tetragonal Cu<sub>8</sub>Ni<sub>4</sub>In<sub>3</sub>Sn [No. 107]
functional: DFT (r2SCAN)
electronic density of states near the Fermi level (within about 0.4 eV): 0.417 states/eV per atom
mixing energy relative to Cu<sub>2</sub>NiSn and Cu<sub>2</sub>NiIn in the P4/nmm structure: -0.701 meV atom⁻¹